[DFT (PBEsol)] tetragonal TlAlSb₂ (P4̄m2): V/N = 32.8 Å^3/atom